DFT results

| crystal | symmetry | system | functional | remark | result |
|---|---|---|---|---|---|
| Heusler TiPd2In | - | (110) face, 4.5 Å thick film | DFT (r2SCAN) | - | density of states within about 0.2 eV of the Fermi level 0.982 states/eV per atom |
| MgYIr4 | F-43m, cubic | neutral Mg_Ir defect, 24-atom supercell, elemental reference states | hybrid DFT (HSE06) | doubtful: it includes the strain energy of another functional's geometry | defect formation energy -0.19 eV |
| Co2PtTe6 | P-31m, trigonal | (11-20) face, 6.7 Å thick film | HSE03 | - | work function 5.21 eV |
| Au2Ag3 | Immm, orthorhombic | - | EAM (force field) | - | shear modulus (Hill average) 34.30 GPa; Young's modulus (Hill average) 94.32 GPa; Poisson's ratio (Hill average) 0.375; longitudinal speed of sound in a polycrystal 3.475 km/s; transverse speed of sound in a polycrystal 1.554 km/s; elastic Debye temperature 203.9 K |